Relaxed structures from a DFT study of an ordered monolayer of the amine C12H27N (R-NH2 → RNH2*, R = dodecyl) on bare rutile GeO2(110)

They can include metastable forms, forms that only their symmetry keeps from distorting, and reference structures, such as a clean host or a free molecule. Many lattices were held, and may come from another functional. Learned potentials proposed many of the starting structures, and made any amorphous part.

A slab (24 C, 24 Ge, 54 H, 2 N and 48 O atoms), relaxed in rev-vdW-DF2 with the first 36 atoms held:
152
Lattice="-8.2938 1.6804 0 1.3176 -6.7217 0 0 0 48" pbc="T T F"
O -0.506 -4.201 1
O -6.474 -0.84 1
O -4.149 0.84 1
Ge -1.668 -5.041 2.066
Ge 0.657 -3.361 2.066
Ge -5.311 0 2.066
O -5.138 -5.138 2.163
O -2.813 -3.458 2.163
O -6.492 -3.265 2.162
O -0.488 -1.777 2.163
O -4.167 -1.585 2.162
O -1.841 0.096 2.162
Ge -4.652 -3.361 2.459
Ge -2.327 -1.681 2.459
Ge -0.002 0 2.459
O -0.506 -4.202 3.44
O -6.474 -0.841 3.44
O -4.149 0.84 3.44
O -4.653 -3.361 4.256
O -2.328 -1.681 4.256
O -0.002 0 4.256
Ge -0.506 -4.202 5.282
Ge -6.475 -0.841 5.282
Ge -4.149 0.84 5.282
O -0.955 -6.03 5.391
O -2.383 -4.053 5.39
O -6.923 -2.669 5.391
O -0.058 -2.373 5.39
O -4.598 -0.989 5.391
O -6.026 0.988 5.39
Ge -5.816 -4.201 5.512
Ge -3.49 -2.521 5.512
Ge -1.165 -0.841 5.512
O -4.653 -3.361 6.677
O -2.328 -1.681 6.677
O -0.002 -0.001 6.677
O -0.486 -4.188 7.298
O -6.491 -0.859 7.297
O -4.146 0.836 7.261
Ge -1.649 -5.029 8.449
Ge -5.33 -0.017 8.445
O -5.106 -5.187 8.561
O -2.779 -3.505 8.568
Ge 0.658 -3.362 8.557
O -6.524 -3.221 8.586
O -0.454 -1.823 8.577
O -4.2 -1.543 8.576
O -1.874 0.142 8.576
Ge -4.654 -3.364 8.664
Ge -2.323 -1.685 8.662
Ge 0 -0.002 8.675
O -4.157 0.84 9.657
O -0.516 -4.213 9.792
O -6.463 -0.822 9.791
O -4.657 -3.375 10.544
O -2.307 -1.696 10.541
O -8.283 1.672 10.549
Ge -4.149 0.833 11.427
Ge -0.518 -4.217 11.715
O -2.407 -4.118 11.722
O -4.57 -0.946 11.724
Ge -6.463 -0.844 11.715
O -1.024 -6.033 11.793
O -6.943 -2.645 11.804
Ge -3.476 -2.537 11.843
O -0.013 -2.391 11.822
Ge -5.821 -4.198 11.886
Ge -1.156 -0.845 11.877
O -5.953 0.965 11.871
O 1.288 -6.688 13.022
O -4.65 -3.334 13.028
O -2.299 -1.74 13.027
N -0.753 -4.048 13.774
H -1.231 -3.116 13.797
H -5.421 -1.941 13.811
N -5.901 -1.012 13.929
H -5.147 -0.323 13.852
H -2.531 -5.107 14.086
H 0.188 -3.957 14.167
H -1.028 -6.021 14.451
C -1.531 -5.046 14.552
H 0.127 -1.288 15.102
H -6.642 1.245 15.059
C -6.423 -0.885 15.313
H -2.291 -2.58 15.617
H -7.051 -1.761 15.556
C -7.168 0.417 15.571
H -3.631 -3.679 15.932
C -1.694 -4.642 16.018
H -5.559 -0.956 16.004
C -2.601 -3.43 16.255
H -0.696 -4.457 16.459
H -2.103 -5.513 16.566
H -6.495 -3.94 16.727
H -0.888 0.04 17.098
C -7.266 0.72 17.065
H -3.365 -1.009 17.317
C -6.813 -4.782 17.374
H -6.247 0.882 17.469
H -7.67 -0.158 17.608
C -2.596 -2.988 17.72
H -4.597 -2.172 17.836
H -1.569 -2.685 18.003
C -3.557 -1.84 18.025
H -2.844 -3.85 18.371
H -7.437 -2.333 18.501
C -6.739 -4.352 18.839
H -0.415 -5.146 18.984
H -5.693 -4.084 19.085
H -4.262 0.642 19.067
C 0.637 -4.861 19.182
C -3.44 -1.32 19.458
H -0.013 -0.173 19.489
H -2.403 -0.972 19.636
H -5.455 -0.541 19.62
C -4.416 -0.19 19.783
H -3.601 -2.157 20.166
H 0.041 -2.382 20.282
C 0.771 -4.387 20.628
H -3.767 -4.413 20.806
H -1.208 -3.526 20.79
H -6.474 -2.411 20.821
C -0.158 -3.225 20.974
C -4.279 0.344 21.209
H 0.567 -5.235 21.311
H -6.29 1.134 21.344
H -1.923 -6.029 21.373
C -3.935 -5.242 21.522
H -4.438 -0.483 21.929
H -0.75 -0.733 22.059
C -0.016 -2.736 22.415
H -4.594 -2.738 22.508
H -2 -1.881 22.553
H -7.261 -0.749 22.599
C -0.953 -1.576 22.75
C -3.82 -4.704 22.949
H -5.821 -3.893 23.032
H -2.781 -4.366 23.134
H -0.212 -3.576 23.109
C -4.787 -3.554 23.231
H -4.004 -5.526 23.669
H -0.23 -5.778 23.848
C -0.831 -1.086 24.193
H -2.819 -0.196 24.341
H -8.077 0.891 24.389
C -1.765 0.083 24.503
C -4.69 -3.01 24.655
H -5.39 -2.175 24.818
H -3.673 -2.645 24.873
H -1.042 -1.926 24.881
H -4.926 -3.793 25.395
H -0.345 -6.299 25.546

A slab (12 C, 16 Ge, 27 H, 1 N and 32 O atoms), relaxed in rev-vdW-DF2 with the first 24 atoms held:
88
Lattice="-5.9684 3.3609 0 -4.6508 -3.3609 0 0 0 48" pbc="T T F"
O -6.474 -0.84 1
O -4.149 0.84 1
Ge -5.311 0 2.066
Ge -2.986 1.681 2.066
O -4.167 -1.585 2.162
O -8.781 -0.097 2.163
O -1.841 0.096 2.162
O -6.456 1.584 2.163
Ge -2.327 -1.681 2.459
Ge -0.002 0 2.459
O -6.474 -0.841 3.44
O -4.149 0.84 3.44
O -2.328 -1.681 4.256
O -0.002 0 4.256
Ge -6.475 -0.841 5.282
Ge -4.149 0.84 5.282
O -4.598 -0.989 5.391
O -8.351 -0.693 5.39
O -2.272 0.692 5.391
O -6.026 0.988 5.39
Ge -3.49 -2.521 5.512
Ge -1.165 -0.841 5.512
O -2.328 -1.681 6.677
O -0.002 -0.001 6.677
O -6.481 -0.831 7.282
O -4.157 0.85 7.285
Ge -5.301 0.013 8.478
Ge -3.004 1.675 8.476
O -4.203 -1.532 8.562
O -8.752 -0.137 8.592
O -1.879 0.147 8.559
O -6.426 1.542 8.591
Ge -4.658 -3.355 8.674
Ge -2.334 -1.671 8.672
O -6.467 -0.855 9.692
O -4.144 0.837 9.793
O -4.674 -3.331 10.55
O -2.357 -1.629 10.551
Ge -6.485 -0.831 11.469
O -4.669 -0.958 11.834
O -8.302 -0.678 11.765
O -6.056 0.943 11.766
Ge -4.177 0.859 11.753
Ge -3.494 -2.494 11.883
Ge -1.171 -0.823 11.892
O -2.278 0.778 11.884
O -2.354 -1.631 13.038
O -5.912 3.302 13.023
N -4.202 1.044 13.847
H -4.21 2.073 13.912
H -5.325 -1.538 14.097
H -3.284 0.684 14.147
H -6.246 0.807 14.323
C -5.271 0.532 14.759
C -5.148 -0.961 15.017
H -4.104 -1.202 15.293
H -1.6 -0.114 15.292
H -5.181 1.09 15.711
H -7.132 -1.163 15.886
C -6.089 -1.466 16.11
C -1.357 0.372 16.258
H -0.303 0.093 16.455
H -8.388 1.178 16.523
H -5.847 -0.984 17.078
H -3.3 0.092 17.183
C -2.245 -0.194 17.364
C -8.116 1.645 17.491
H -7.061 1.364 17.676
H -4.559 2.441 17.789
H -1.974 0.272 18.332
H -4.078 -1.997 18.43
C -8.993 1.074 18.605
C -8.902 -0.446 18.744
H -7.847 -0.741 18.897
H -5.34 0.369 19.061
H -2.742 -1.816 19.568
H -6.16 2.668 19.734
C -5.107 2.359 19.884
C -5.042 0.838 20.021
H -3.994 0.527 20.195
H -6.162 -1.721 20.334
H -9.439 -0.537 20.837
H -6.972 0.608 20.964
C -5.927 0.294 21.143
C -5.861 -1.228 21.274
H -4.836 -1.562 21.505
H -6.523 -1.598 22.073
H -5.629 0.762 22.099

A slab (12 C, 16 Ge, 27 H, 1 N and 32 O atoms), relaxed in rev-vdW-DF2 with the first 24 atoms held:
88
Lattice="4.6508 3.3609 0 -3.643 5.0413 0 0 0 48" pbc="T T F"
O 0.502 4.201 1
O 2.828 5.882 1
Ge -0.661 3.361 2.066
Ge 1.665 5.041 2.066
O 0.484 1.776 2.162
O 2.809 3.457 2.162
O -1.805 4.944 2.163
O 0.52 6.625 2.163
Ge 2.324 1.68 2.459
Ge 4.649 3.361 2.459
O 0.502 4.2 3.44
O 2.827 5.881 3.44
O 2.323 1.68 4.256
O 4.649 3.361 4.256
Ge 0.501 4.2 5.282
Ge 2.827 5.881 5.282
O 0.053 2.372 5.391
O 2.378 4.053 5.391
O -1.375 4.349 5.39
O 0.95 6.029 5.39
Ge 1.161 0.84 5.512
Ge 3.486 2.52 5.512
O 2.323 1.68 6.677
O 4.649 3.36 6.677
O 0.492 4.214 7.284
O 2.816 5.897 7.283
Ge -0.68 3.357 8.477
Ge 1.674 5.058 8.476
O 0.441 1.828 8.555
O 2.774 3.514 8.553
O -1.779 4.906 8.6
O 0.548 6.587 8.599
Ge 2.314 1.694 8.663
Ge 4.641 3.371 8.684
O 0.515 4.185 9.694
O 2.83 5.875 9.787
O 2.279 1.745 10.539
O 4.61 3.411 10.566
Ge 0.49 4.219 11.473
Ge -1.844 2.561 11.743
O -1.337 4.374 11.732
O 0.917 6.001 11.751
Ge 1.154 0.875 11.881
O 0.031 2.458 11.862
Ge 3.452 2.542 11.893
O 2.305 4.102 11.874
O 2.315 1.686 13.039
O -3.628 5.024 13.033
N 2.594 6.09 13.808
H -2.6 3.62 13.883
H -0.058 4.518 13.983
H 1.944 5.331 14.039
H -0.205 1.906 14.368
C -0.899 2.667 14.75
C -0.208 4.01 14.955
H 0.065 6.776 15.238
H 0.795 3.795 15.371
H -1.904 5.289 15.412
H -1.282 2.315 15.725
C -0.948 4.982 15.877
C -0.115 6.227 16.181
H 0.875 5.911 16.573
H 4.156 3.796 16.656
H 1.938 2.526 16.763
H -1.199 4.463 16.824
C 2.881 2.133 17.19
C 3.795 3.297 17.575
H -0.246 2.642 17.997
H 2.23 4.732 17.996
H -1.052 6.615 18.101
H 1.06 7.938 18.069
C 3.131 4.32 18.495
C -0.599 2.109 18.903
H -0.037 4.803 19.311
H 0.312 1.699 19.378
H -2.193 3.486 19.387
H 2.758 3.811 19.404
C -1.263 3.104 19.853
C -0.373 4.287 20.232
H 0.12 7.03 20.564
H 0.549 3.916 20.722
H -2.004 5.632 20.666
H -1.583 2.574 20.77
C -1.068 5.295 21.149
C -0.198 6.507 21.482
H 0.716 6.205 22.019
H 2.909 2.191 22.114
H -1.376 4.788 22.082

A slab (12 C, 16 Ge, 27 H, 1 N and 32 O atoms), relaxed in rev-vdW-DF2 with the first 24 atoms held:
88
Lattice="-5.9684 3.3609 0 -4.6508 -3.3609 0 0 0 48" pbc="T T F"
O -6.474 -0.84 1
O -4.149 0.84 1
Ge -5.311 0 2.066
Ge -2.986 1.681 2.066
O -4.167 -1.585 2.162
O -8.781 -0.097 2.163
O -1.841 0.096 2.162
O -6.456 1.584 2.163
Ge -2.327 -1.681 2.459
Ge -0.002 0 2.459
O -6.474 -0.841 3.44
O -4.149 0.84 3.44
O -2.328 -1.681 4.256
O -0.002 0 4.256
Ge -6.475 -0.841 5.282
Ge -4.149 0.84 5.282
O -4.598 -0.989 5.391
O -8.351 -0.693 5.39
O -2.272 0.692 5.391
O -6.026 0.988 5.39
Ge -3.49 -2.521 5.512
Ge -1.165 -0.841 5.512
O -2.328 -1.681 6.677
O -0.002 -0.001 6.677
O -6.481 -0.832 7.282
O -4.155 0.85 7.284
Ge -5.301 0.014 8.475
Ge -3.003 1.674 8.477
O -4.203 -1.533 8.559
O -8.751 -0.139 8.59
O -1.879 0.146 8.562
O -6.427 1.542 8.591
Ge -4.657 -3.356 8.674
Ge -2.334 -1.672 8.673
O -6.464 -0.852 9.691
O -4.147 0.834 9.793
O -4.673 -3.335 10.55
O -2.365 -1.639 10.551
Ge -6.479 -0.829 11.469
O -8.297 -0.68 11.769
O -2.277 0.769 11.835
O -6.053 0.944 11.768
Ge -4.157 0.871 11.753
Ge -3.503 -2.511 11.891
O -4.676 -0.959 11.879
Ge -1.187 -0.829 11.884
O -2.366 -1.641 13.038
O -5.932 3.288 13.023
N -4.313 0.924 13.849
H -5.297 1.217 13.93
H -6.173 -2.19 14.133
H -4.221 -0.065 14.128
H -8.107 -0.565 14.326
C -3.507 1.787 14.769
C -2.133 1.2 15.048
H -2.241 0.138 15.342
H -4.055 -1.936 15.357
H -4.079 1.882 15.712
H -5.953 -0.334 15.891
C -6.014 -1.414 16.138
C -4.605 -1.986 16.318
H -4.689 -3.069 16.538
H -7.815 1.55 16.603
H -6.564 -1.463 17.099
H -3.715 -0.223 17.217
C -3.79 -1.31 17.419
C -8.352 1.465 17.57
H -8.432 0.38 17.777
H -5.572 1.661 17.881
H -4.328 -1.395 18.384
H -1.491 -0.143 18.476
C -7.532 2.131 18.675
C -6.126 1.551 18.835
H -6.197 0.461 19.017
H -3.362 1.742 19.179
H -2.106 -1.321 19.637
H -9.918 -0.066 19.786
C -5.328 2.204 19.965
C -3.918 1.639 20.133
H -3.977 0.552 20.331
H -5.787 -1.521 20.488
H -5.882 2.085 20.917
H -7.716 0.042 21.047
C -7.776 -1.044 21.252
C -6.369 -1.616 21.421
H -1.755 0.673 21.677
H -8.333 -1.143 22.202
H -5.811 -1.1 22.218
